formula & case & method & remark & binding energy against the free atom (positive if bound) [eV] \\
\hline
single Ag adatom on Si(111), with one CH3 on each top Si atom & unreacted with the surface & rev-vdW-DF2 & the same calculation in r2SCAN+rVV10 missed its lab check & 0.16 \\